1. La4TeS3 (P63/mmc): r²SCAN+rVV10 La 5d orbital occupancy per atom 2.1, La 4f orbital occupancy per atom 0.2, lanthanum 4f band centre (filled states only, Fermi level at zero) -2.47 eV, Te 5s orbital occupancy per atom 1.6, tellurium 5s band centre (filled states only, Fermi level at zero) -11.81 eV, Te 5p orbital occupancy per atom 4.4
2. Mg5Pd2Zn5 (Immm): r2SCAN electric field gradient (EFG) V_zz at palladium nuclei 0.77 ×10²¹ V/m², palladium electric field gradient (EFG) asymmetry parameter 0.53, magnitude of the Pd quadrupole coupling constant 12.3 MHz, highest ν_NQR(Pd) 3.51 MHz
3. Zr4SnC3 (P63/mmc): r2SCAN ρλ figure of merit along the worst transport axis 21.9 ×10⁻¹⁶ Ω m²
4. Cd(OH)Cl (P63mc): r²SCAN+rVV10 electric field gradient (EFG) V_zz at hydrogen nuclei 4.15 ×10²¹ V/m², hydrogen electric field gradient (EFG) asymmetry parameter 0.00, magnitude of the H quadrupole coupling constant 0.287 MHz, highest ν_NQR(H) 0.215 MHz, electric field gradient (EFG) V_zz at chlorine nuclei 2.11 ×10²¹ V/m², chlorine electric field gradient (EFG) asymmetry parameter 0.00